Calculated properties

When C2 Pm3 Sc3 Tl2 [#166] is calculated with r2SCAN, the compression modulus is 85 GPa.